Task: estimate the PBE0-D3(BJ)//ωB97X-D3(BJ) result for the gas-phase reaction Si(CH3)3(NHSi(CH3)3) + B(OH)(OSiH3)2 → Si(CH3)3(OB(OSiH3)2) + Si(CH3)3(NH2) (second reactant: a molecular model of boron's hydroxyl; surface modeled: silica) (remark: not checked against measurements).
Answer: Δ‡H at 298 K (singlet PES, referenced to separated reactants) 69.0 kJ/mol

Task: estimate the PBE0-D3(BJ)//ωB97X-D3(BJ) result for the gas-phase reaction H2O + Si(NH2)(OSiH3)3 → NH3 + Si(OH)(OSiH3)3 (second reactant: a molecular model of an amino group on oxide; surface modeled: silicon oxynitride) (remark: not checked against measurements).
Answer: Δ‡H at 298 K (singlet PES, referenced to separated reactants) 80.0 kJ/mol